ZB gallium(III) arsenide, P replacing Ga, q = 0
functional: DFT-r2SCAN
remark: metastable, as the same atoms form a lower defect
mean Bader charge per atom for 3 As atoms lying 2.3 Å from the defect center: -0.41 e
Bader partial charge q on one arsenic atom lying 2.9 Å from the defect center: -0.60 e
mean Bader charge per atom for 3 Ga atoms lying 3.6 Å from the defect center: 0.67 e
mean Bader charge per atom for 3 Ga atoms lying 4.1 Å from the defect center: 0.66 e
mean Bader charge per atom for 3 As atoms lying 4.2 Å from the defect center: -0.66 e
mean Bader charge per atom for 3 Ga atoms lying 4.5 Å from the defect center: 0.65 e